Calculated properties

compound; space group; system; experiment; theory; remark; result
TaPb2LuO6; R3; -; -; GGA-PBE; -; volume per atom 15.7 A^3/atom
SnCdTeSe; P-6m2; -; -; vdW-DF-C09; -; volume per atom 35.6 A^3/atom
C14 Fe2W; -; -; -; MACE-MPA-0 (machine-learned potential); -; volume per atom 12.2 A^3/atom
Mn2FeTe3; R32; -2.25% biaxial strain in the (0001) plane; -; GGA-PBE; -; volume per atom 20.7 A^3/atom
cesium hexaiodostannate; Fm-3m; uniaxial strain ε = +2% along [111]; -; GLLB-SC; -; calculated minimum direct band gap 1.042 eV
Cd5S3Se2; R3m; -1.5% (11-20) biaxial strain; -; r2SCAN meta-GGA; -; calculated electronic band gap 1.22 eV
AlGa4InN6; Cm; +1% (010) biaxial strain; -; GGA-PBEsol; -; volume per atom 12.0 A^3/atom
Ti2NbHfO8; Cm; -; -; GGA-PBEsol; -; ΔHf -3.08 eV per atom
Ge4SSe3; Pm; -; -; r2SCAN+rVV10; -; "a-axis lattice constant 4.492 Å; b-axis lattice constant 3.758 Å; c lattice constant 10.86 Å; mass density 5.070 g/cm³; average nearest-neighbour interatomic distance 2.506 Å"
AgBiNb4O12; P-1; -; -; SevenNet-0 (machine-learned potential); -; lowest optical-branch frequency at the BZ center (negative for an imaginary mode) 49.75 cm-1
zinc-blende GaSb; F-43m; -; shear modulus 34 GPa (polycrystal, 298 K), Young's modulus 76 GPa (cubic, 298 K), C11 88.5 GPa (ZnS type, single crystal, adiabatic), C12 41.2 GPa (single crystal, 298 K, adiabatic), C44 43.3 GPa (single crystal, 298 K, adiabatic), Poisson's ratio 0.3 (sphalerite); GGA-PBE; -; "Hill shear modulus 28.32 GPa; E_VRH 70.18 GPa; C11 71.83 GPa; C12 31.37 GPa; C44 35.47 GPa; ν_VRH 0.239"
L10 FePd; P4/mmm; -; -; MACE-MPA-0 (machine-learned potential); -; volume per atom 14.0 A^3/atom
BC8 silicon; -; -; -; revPBE; doubtful: it includes the strain energy of another functional's geometry; energy relative to the lonsdaleite phase 159.4 meV atom⁻¹
zinc chromite; I4_1/amd; -; -; DFT-LDA; doubtful; electron effective mass 0.92 m_e
AlInP2; P-4m2; uniaxial strain ε = -2% along [001]; -; GLLB-SC; doubtful; electron effective mass 0.31 m_e
ZnHg2Pd; Pmm2; -3% (001) biaxial strain; -; GGA-PBEsol; -; "maximum first-shell Hg–neighbour separation r_max 3.193 Å; out-of-plane strain normal to (001) 4.542 %"
aluminium phosphate; P2_1; -; AlPO4 (phase not stated): formation enthalpy -1733.8 kJ/mol (single crystal, 298 K); MS2; doubtful: it includes the strain energy of another functional's geometry; ΔHf -2.60 eV per atom
NbBiSe4; Cmmm; -; -; PET-OMat-S (machine-learned potential); -; volume per atom 28.8 A^3/atom
TaLi2SbO6; R3; -; -; MACE-MPA-0 (machine-learned potential); without LO-TO splitting; highest optical phonon frequency at Γ 805 cm-1
LiKO8I2; R-3m; pressurized to 7.5 GPa; -; GGA-PBEsol; -; "a-axis lattice constant 5.450 Å; c lattice constant 18.42 Å; mass density 4.499 g/cm³; average nearest-neighbour interatomic distance 1.871 Å; shortest Li nearest-neighbour distance 2.219 Å; maximum first-shell Li–neighbour separation r_max 2.219 Å"
Al3InAs3Sb; Ima2; -; -; HSE06+D3(BJ); -; calculated electronic band gap 1.38 eV
BiScSb2Se2Te4; -; nanosheet; -; GGA-PBE; doubtful; EA 4.57 eV
hexagonal tungsten(VI) oxide; P6/mmm; -; -; PET-OMAD-S (machine-learned potential); -; "Hill shear modulus 111.2 GPa; E_VRH 275.7 GPa; energy relative to the P-421m phase 23.93 meV atom⁻¹; ν_VRH 0.240; longitudinal wave velocity of the polycrystalline aggregate 7.128 km s⁻¹; transverse sound velocity vt of the polycrystalline aggregate 4.169 km s⁻¹"
Ga4TeSe3; P3m1; +1.2% uniaxial strain along [11-20]; -; PBE+D3(BJ); -; electron effective mass 0.08 m_e